crystal	case	method	remark	result
isolated slab with 5 metal-atom layers built from bulk ferroelectric Pca21 Hf0.5Zr0.5O2 in the (111) orientation	P ∥ c, alternating Hf/Zr planes, unpassivated	one-shot HSE06 on r²SCAN+rVV10 orbitals and geometries	not checked against measurements; the k-mesh can miss a band edge	bulk-based EA of the positively polarized surface 1.33 eV; bulk-based EA of the negatively polarized surface 3.23 eV
isolated slab with 5 metal-atom layers built from bulk ferroelectric Pca21 ZrO2 in the (111) orientation	polarization along c, NH3 adsorbed on both sides, 3 per side per 46 Å² surface cell	one-shot HSE06 on r²SCAN+rVV10 orbitals and geometries	not checked against measurements; the lowest empty level may be a vacuum state; sensitive to the arrangement of H; the k-mesh can miss a band edge	E_vac − E_CBM at the positive polar face 0.66 eV; E_ea (negatively polarised face) 1.97 eV; calculated E_g (counting any surface states) 3.21 eV
a free-standing (001) film of 6 cation layers cut from tetragonal (P42/nmc) HfO2	indexed on a 3.6 × 3.6 × 5.2 Å cell, with 2 HF taken up on each face per 25 Å² cell	r²SCAN+rVV10	not checked against measurements; it may have no barrier to the lower form; sensitive to the arrangement of H; only metastable; the k-mesh can miss a band edge	depth of the bulk conduction band minimum below the mean vacuum level of the two faces 2.74 eV